Simulation summary

We ran r2SCAN+rVV10 on a free-standing (101) film of 8 cation layers cut from polar orthorhombic (Pca21) HfO2 (polar axis c, with 1 × (O replaced by 2 Cl) on each face per 36 Å² cell) (remark: not checked against measurements; it may have no barrier to the lower form; only metastable) and found that its effective coordination number in cation layer 7 (counted from the polarization's positive face) is 6.2 and its effective coordination number in cation layer 8 (counted from the polarization's positive face) is 5.6.